VF4 [P21/c], start: r²SCAN
functional: spin-polarised G0W0@r2SCAN
energy of the lowest unoccupied d state above the CBM (G0W0 from r2SCAN): 0.00 eV

lithium nickel vanadate [P4_122], start: r²SCAN
functional: spin-polarised G0W0@r2SCAN
energy of the lowest unoccupied d state above the CBM (G0W0 from r2SCAN): 0.00 eV